DFT results

r2SCAN with HSE06's shift run on amorphous Hf-La-Zr-O-N (cation ratio Hf:La:Zr = 64:25:11, N/(N+O) = 0.34) (remark: a learned potential made the glass) finished: computed Tauc gap = 3.525 eV, refractive index at 633 nm = 2.330